Calculated properties

1. orthorhombic Zn2TaN3 in Cmc21, no. 36: r2SCAN+rVV10 static permittivity 11.9
2. tetragonal Nb3P in I-4, no. 82: r²SCAN density 7.80 g/cm³, energy above competing phases 28 meV/atom, cohesive energy 6.37 eV/atom, states at Fermi level 0.65 per eV per atom; vs measured: Nb3P (P42/n): density = 7.875 g/cm³ (X-ray)
3. monoclinic Rb2PaF7 in C2/c, no. 15, (11-2) surface: r²SCAN surface energy 0.23 J/m2
4. orthorhombic Pb3O2Se in Cmcm, no. 63: r²SCAN energy of formation -1.00 eV/atom
5. monoclinic Tl3AgTe2 in P21/c, no. 14, temperature: 300, bands: hse06, doping: 19: Boltzmann transport with scattering in proportion to the density of states (r2SCAN's bands fitted to HSE06's, with spin-orbit coupling) Seebeck coefficient with 10¹⁹ electrons per cm³ at 300 K, with scattering in proportion to the density of states -44 μV/K, Seebeck coefficient with 10¹⁹ holes per cm³ at 300 K, with scattering in proportion to the density of states 277 μV/K
6. monoclinic LiSnTe2 in C2/c, no. 15: HSE06 calculated band gap 0.00 eV
7. tetragonal SiS2 in I-42d, (112) surface: r²SCAN surface energy 0.66 J/m2
8. tetragonal Ta3Se2 in I4/mmm, no. 139: vdW-DF-cx density 12.24 g/cm³, energy above competing phases 30 meV/atom, states at Fermi level 0.42 per eV per atom
9. rhombohedral Y2GeCl2 in R-3m, no. 166, (0001) surface: r2SCAN+D4 ionization energy 4.42 eV
10. orthorhombic Co5Ni3 in Cmmm, no. 65, (111) surface: r²SCAN work function 4.59 eV
11. monoclinic HgZn2Se3 in Cc, no. 9: Boltzmann equation in r2SCAN+rVV10 share of the lattice thermal conductivity that is tunnelling between modes at 300 K by the Boltzmann equation in r2SCAN 9.76 %, ratio of the best direction's lattice thermal conductivity to the worst's at 300 K by the Boltzmann equation in r2SCAN 1.33, lattice thermal conductivity in its worst direction at 300 K by the Boltzmann equation in r2SCAN 1.23 W/(m K), mean width of the phonons, as a share of their frequency, at 300 K by the Boltzmann equation in r2SCAN 3.33 %, mean lattice thermal conductivity at 300 K by the Boltzmann equation in r2SCAN 1.45 W/(m K)
12. orthorhombic NiBe2 in Fddd, no. 70: r²SCAN volume 8.5 Å³/atom
13. monoclinic AlCl3 in C2/m, no. 12, (111) surface: r2SCAN+rVV10 surface energy 0.21 J/m2
14. tetragonal CrNi9Al2 in P4/mmm, no. 123: r²SCAN shear modulus 103 GPa, Young's modulus 263 GPa
15. monoclinic InAl2P3 in Cc, no. 9: a fit to the RPA's screening (on r2SCAN's bands) inverse range of the screening 1.21 Å⁻¹
16. MnFe3O5 in Cmcm: r2SCAN+U calculated least direct gap 1.26 eV